Calculated properties

compound	space group	case	theory	remark	result
the reaction RuCl4* + Zn* → RuCl3* + ZnCl* on Ru(0001) precovered with 15.7 Zn per nm²	-	1.02 nm² cell	harmonic transition-state theory on r2SCAN+rVV10//rev-vdW-DF2	the same calculation in rev-vdW-DF2 missed its lab check on clean surfaces' barriers; the path's real top is probably higher; the barrier may be too low, as DFT didn't follow the whole path; only an estimate, as no saddle converged; may be too fast, as any rise to the separated fragments isn't counted	log10 of the forward rate constant in s⁻¹ (200 °C, per site at unit coverages) 10.5; log10 of the forward rate constant in s⁻¹ (300 °C, per site at unit coverages) 11.0; log10 of the forward rate constant in s⁻¹ (400 °C, per site at unit coverages) 11.3
zincblende indium phosphide	-	Se-on-P substitution neighboring an In vacancy defect (Se<sub>P</sub>–Vac<sub>In</sub>), charge -1, spin 1/2, about Cs symmetry, nucleus: P with 3 In at 2.55 Å, with the most spin	r2SCAN on HSE06 geometries	the isotropic part lacks core polarization	isotropic ³¹P hyperfine coupling a 373 MHz; axial ³¹P hyperfine coupling b (A∥ = a + 2b) 223 MHz
non-crystalline In–Ga–Zn oxide with [In]:[Ga]:[Zn] = 1:3:6	-	O atom (bonded to 2 In and 2 Zn; 3.77 Å from the defect) at an O vacancy with one H 4.0 Å away (charge -1; as H on metal; the missing O was bonded to 2 Ga and 2 Zn; the metals nearest to the vacant site are Ga at 1.3 Å, Zn at 1.8 Å, Zn at 2.0 Å, Zn at 3.1 Å and Ga at 3.6 Å)	LAK on r2SCAN geometries	such values missed their lab check; a learned potential made the glass; metals trap two of the electrons, and in HSE06 such forms are almost never as stable as charge +1; includes a lasting rearrangement of the glass	quadrupole coupling C_Q of ¹⁷O 2.97 MHz
monoclinic hafnium oxide	P2<sub>1</sub>/c	vanadium-on-Hf substitution, charge -1, spin 1, about C1 symmetry, nucleus: Hf with 7 O at 2.07 to 2.26 Å, 3.39 Å from the atom with the most spin, mean of 2 alike	PBEsol on HSE06 geometries	hardly checked against measurements for such a metal; the isotropic part lacks core polarization	isotropic ¹⁷⁷Hf hyperfine coupling a 4.61 MHz; axial ¹⁷⁷Hf hyperfine coupling b (A∥ = a + 2b) 0.18 MHz
individual Al atom on the (100) surface of Rh	-	-	r2SCAN+rVV10	the program warned about an electronic state	energy change on exchange with a surface atom 0.275 eV
V_O+NH near the interface of amorphous HfO<sub>2</sub> on amorphous In<sub>2</sub>O<sub>3</sub>	-	distance from interface 1 into the amorphous In<sub>2</sub>O<sub>3</sub>: 2.4 Å	HSE06 hybrid DFT	one site in one model; the passivant doesn't stay bonded at the defect; the defect moves or rebonds away from this site	net spin moment (charge state +6) 0.00 μB
gaseous Htriaz	-	name: 1,3-diisopropyltriazene	binary-encounter-Bethe (BEB) theory on G0W0 levels//ωB97X-D3(BJ)	not checked against measurements	total electron-impact ionization cross section at 10 eV 0.277 Å²; total electron-impact ionization cross section at 12 eV 0.822 Å²; total electron-impact ionization cross section at 15 eV 2.92 Å²; total electron-impact ionization cross section at 20 eV 8.12 Å²; total electron-impact ionization cross section at 30 eV 15.9 Å²; total electron-impact ionization cross section at 50 eV 22.5 Å²
amorphous indium zinc oxide with an atomic In:Zn ratio of 2:1	-	In atom (bonded to 5 O at 2.04 to 2.18 Å), defect-free, melt-quenched sample 4	HSE06 on r2SCAN geometries	such values missed their lab check, which had only other elements; a learned potential made the glass	quadrupole coupling C_Q of ¹¹⁵In 299 MHz
alpha-Al2O3	R-3c	Ca on Al's site next to Zr on Al's site, charge +2, spin 1, about C1 symmetry, nucleus: Al with 6 O at 1.79 to 2.16 Å, 2.16 Å from the atom with the most spin	PBEsol on HSE06 geometries	the isotropic part lacks core polarization	isotropic ²⁷Al hyperfine coupling a -7.21 MHz; axial ²⁷Al hyperfine coupling b (A∥ = a + 2b) 0.07 MHz
P_Se defect in freestanding single-layer 2H-WSe<sub>2</sub> at +4% biaxial strain	-	-	r2SCAN+rVV10	such values missed their lab check	transition level above valence band (+1/0) -0.25 eV; transition level below conduction band (+1/0) 1.37 eV; transition level relative to the vacuum level (+1/0) -5.65 eV; transition level above valence band (0/-1) 0.58 eV; transition level below conduction band (0/-1) 0.54 eV; transition level relative to the vacuum level (0/-1) -4.82 eV
normal Si–Si bond plus 2 extra H atoms near the interface of SiO<sub>2</sub> with Si<sub>0.5</sub>Ge<sub>0.5</sub>(001) pseudomorphically strained to Si	-	distance from interface 1 into the Si<sub>0.5</sub>Ge<sub>0.5</sub>: 1.6 Å	TASK	one site in one model; one charge is only metastable; the passivant doesn't stay bonded at the defect; the defect moves or rebonds away from this site; includes a wider rearrangement of the stack; its rebonding leaves an atom further out short of a bond; its depth differs with its charge; the same calculation in HSE06 missed its lab check	transition level above valence band of Si0.5Ge0.5 (+1/0) -2.70 eV
gaseous Ge(OH)(iPr-amd)⁺	-	doublet, cation of: (N,N'-diisopropylacetamidinato)(hydroxo)germanium	ωB97X-D3(BJ)	-	Hirshfeld charge on the Ge atom 0.59 e; Hirshfeld charge on the hydroxo ligand -0.08 e; Hirshfeld charge on the N,N'-diisopropylacetamidinato ligand 0.49 e; Hirshfeld spin population on the Ge atom 0.64; Hirshfeld spin population on the hydroxo ligand 0.15; Hirshfeld spin population on the N,N'-diisopropylacetamidinato ligand 0.21
AlN(10-10), with one OH on each top Al and one H on each top N	-	W atom (in F6W; bonded to 6 F, and to O of the surface) of reacted WF6 (turned into F6OW (with O from the slab, on Al)), coverage 1.08 per nm²	HSE06 ΔSCF on r2SCAN+rVV10 geometries	not checked against measurements; the surface is metastable, as it has a lower form; other products may be lower; less sure, as electrons probably drifted into a level that the hole pulls down; less sure for a transition metal in a compound	core-level W 4f7/2 binding-energy shift (relative to W bonded to 6 F in gaseous WF6) -3.79 eV
bare anatase TiO<sub>2</sub>(101)	-	reaction N2H4 → NHNH2* + H* (dissociative adsorption), slab area 1.16 nm² per cell	r2SCAN+rVV10	charges from the smooth valence density	Bader charge of the reacting Ti atom at the transition state 2.25 e; Bader charge of the reacting O atom at the transition state -1.21 e; Bader charge of the reacting N atom at the transition state -0.83 e; Bader charge of the reacting H atom at the transition state 0.60 e
isolated Pt adatom on clean m-ZrO<sub>2</sub>(-111)	-	-	DFT (PBEsol)	the same calculation in r2SCAN+rVV10 missed its lab check on metal adatoms; the adatom is metastable, as it's lower once it enters or rearranges the surface	adsorption energy from the free atom (negative if bound) -3.710 eV
the reaction Ru(Me-amd)2(CO)2(g) + Al(CH3CH(CH2)CH3)3(g) → RuAl(s) + 3 CH3C(CH2)CH3(g) + 4/3 CH3CCH(g) + 4 HCN(g) + 2 CO(g) + 35/6 H2(g)	-	Me-amd: N,N'-dimethylacetamidinate	ωB97M-V with measured sublimation enthalpies and rev-vdW-DF2's formation energy of the solid	this method missed its lab check	reaction enthalpy at 298 K 9.44 eV
H_Si defect 3.3 Å beneath the Ni/Si-terminated (010) surface of NiSi	-	b < a < c, H relaxed to the side of the vacancy, includes forming the vacancy	RPBE on rescaled rev-vdW-DF2 geometries	the same calculation in rev-vdW-DF2 missed its lab check on pure metals	substitution energy (H taken from gaseous ½ H2, Si returned to solid Si) 1.60 eV; segregation energy (from the like site 5.0 Å deep, negative if this site is favored) 0.07 eV
diamond cubic silicon	-	substitutional Pt impurity neighboring a substitutional Sb impurity (Pt<sub>Si</sub>–Sb<sub>Si</sub>), charge 0, spin 1/2, about Cs symmetry, nucleus: Sb with 3 Si at 2.52 to 2.53 Å and 1 Pt at 2.55 Å, part of the defect, 2.55 Å from the atom with the most spin	DD-PBE0 on HSE06 geometries	the isotropic part lacks core polarization	isotropic ¹²¹Sb hyperfine coupling a -62.7 MHz; axial ¹²¹Sb hyperfine coupling b (A∥ = a + 2b) -2.51 MHz
Ag at the coincidence interface of Ru(0001) with Si-terminated 3C-SiC(111)	-	one solute atom per 0.76 nm², matched at 4:3 surface cells, rotated by 30°, SiC strained by 1.4% and 1.4%	r2SCAN meta-GGA	this method missed its lab check; an idealized interface, with no sites tried inside the SiC; includes a transfer of charge that parted faces wouldn't have	Rice-Wang change in the work of separation per solute atom (negative if embrittling) (solute on the SiC fracture surface) -0.81 eV; change in the work of separation per area (solute on the SiC fracture surface) -0.17 J/m²
a C vacancy with added 4 H near the interface of nitrided SiO2 on the polar faces of 4H-SiC	-	3.8 Å into the 4H-SiC from interface 1, the Si face, (0001), of 4H-SiC against nitrided SiO2	HSE06 hybrid DFT	one site in one model	net spin moment (charge state 0) 0.00 μB
gas-phase dissociative ionization e⁻ + RhCp(vtms)(CO) → Rh(vtms)(CO) + Cp⁺ + 2 e⁻	-	vtms: vinyltrimethylsilane	PBE0-D3(BJ)//ωB97X-D3(BJ)	not checked against measurements	thermochemical threshold energy at 0 K 11.69 eV
W	Pm-3n	Pd migration by the vacancy mechanism, on W's site, paired with a vacancy of W	RPBE on r2SCAN geometries	not checked against measurements	migration barrier (in all three dimensions) 3.09 eV; top of the highest hop in which the guest moves (above the lowest guest-vacancy pair) 2.29 eV; solute-vacancy binding energy (positive if they attract) 0.32 eV
amorphous In-Zn oxide (In:Zn = 5:1)	-	O atom (bonded to 3 In; 2.70 Å from the defect) at an O vacancy (charge +2; the missing O was bonded to 3 In; nearest metals In at 2.3 Å, In at 2.4 Å, In at 2.4 Å, In at 3.2 Å and In at 3.5 Å)	HSE06 on r2SCAN geometries	such values missed their lab check; a learned potential made the glass	quadrupole coupling C_Q of ¹⁷O -3.03 MHz
fourth transition state in the aqueous cleavage of the Si-O bond of SiF<sub>3</sub>-OSiH<sub>3</sub> (a cluster model of SiO<sub>2</sub>) by HF	-	4 further explicit waters, etchant at 1 mol/L, associative path; at this point: Si-O breaks	ωB97M-V/SMD//B3LYP-D4	-	Si-O Wiberg bond order (bond to the leaving group) 0.03; intrinsic atomic orbital charge on the central Si 2.07 e; intrinsic atomic orbital charge on the leaving O -0.92 e